a-InZnO (In:Zn = 2:1), metal with a share of the trapped electrons at interstitial H (charge -1; with two electrons trapped on metals)
functional: LAK on r2SCAN geometries
remark: such values missed their lab check, which had only other elements; a learned potential made the glass; most sites may ionize in a larger cell; some sites aren't minima in HSE06; most sites include a lasting rearrangement of the glass; most sites are probably less stable than at charge +1
mean absolute nuclear quadrupole coupling constant C_Q of indium-115 across 49 sites where that atom is indium: 235 MHz
¹¹⁵In quadrupole coupling e²qQ/h (C_Q), smallest magnitude among 49 sites occupied by In: 92 MHz
¹¹⁵In nuclear quadrupole coupling constant C_Q (absolute value, maximum over 49 indium sites): 451 MHz
1σ width of the distribution of indium-115 quadrupolar coupling (C_Q) magnitudes over 49 In sites: 91 MHz
mean magnitude of the ¹¹⁵In quadrupolar coupling constant C_Q over the 10 sites coordinated by 3 O: 276 MHz
mean magnitude of the ¹¹⁵In quadrupolar coupling constant C_Q over the 32 sites coordinated by 4 O: 236 MHz

amorphous 4:2:3 indium-gallium-zinc oxide, metal with a share of the trapped electrons at interstitial H (charge -1; with two electrons trapped on metals)
functional: LAK on r2SCAN geometries
remark: such values missed their lab check, which had only other elements; a learned potential made the glass; most sites may ionize in a larger cell; some sites include a lasting rearrangement of the glass; most sites are probably less stable than at charge +1
mean absolute nuclear quadrupole coupling constant C_Q of indium-115 across 30 sites where that atom is indium: 271 MHz
¹¹⁵In quadrupole coupling e²qQ/h (C_Q), smallest magnitude among 30 sites occupied by In: 83 MHz
¹¹⁵In nuclear quadrupole coupling constant C_Q (absolute value, maximum over 30 indium sites): 429 MHz
1σ width of the distribution of indium-115 quadrupolar coupling (C_Q) magnitudes over 30 In sites: 94 MHz
mean magnitude of the ¹¹⁵In quadrupolar coupling constant C_Q over the 9 sites coordinated by 3 O: 332 MHz
mean magnitude of the ¹¹⁵In quadrupolar coupling constant C_Q over the 16 sites coordinated by 4 O: 275 MHz

amorphous 4:1:1 indium-gallium-zinc oxide, metal with a share of the trapped electrons at an O vacancy (charge 0)
functional: LAK on r2SCAN geometries
remark: such values missed their lab check, which had only other elements; a learned potential made the glass; some sites may ionize in a larger cell; some sites aren't minima in HSE06; some sites include a lasting rearrangement of the glass
mean absolute nuclear quadrupole coupling constant C_Q of indium-115 across 36 sites where that atom is indium: 240 MHz
¹¹⁵In quadrupole coupling e²qQ/h (C_Q), smallest magnitude among 36 sites occupied by In: 90 MHz
¹¹⁵In nuclear quadrupole coupling constant C_Q (absolute value, maximum over 36 indium sites): 460 MHz
1σ width of the distribution of indium-115 quadrupolar coupling (C_Q) magnitudes over 36 In sites: 84 MHz
mean magnitude of the ¹¹⁵In quadrupolar coupling constant C_Q over the 5 sites coordinated by 3 O: 321 MHz
mean magnitude of the ¹¹⁵In quadrupolar coupling constant C_Q over the 24 sites coordinated by 4 O: 239 MHz